Calculated properties

When the reaction C(CH3)3* → H* + CH2C(CH3)2(g) (β-hydride elimination; the group's β H atom goes to a surface Ga atom that is two bonds from its site) at the two atoms of one dimer (Ga-C(CH3)3 and bare As) on otherwise clean α phase of the c(4×4) reconstruction of GaAs(001) (middle dimer in its block, cell area 1.28 nm²) is calculated with r²SCAN+rVV10, the new H-Ga bond length in the product is 1.55 Å.